formula & case & measured & method & calculated VBM–CBM gap [eV] \\
\hline
chalcopyrite-type zinc germanium phosphide & start: r²SCAN & band gap 2.2 eV & GW (G₀W₀@r2SCAN) & 1.98 \\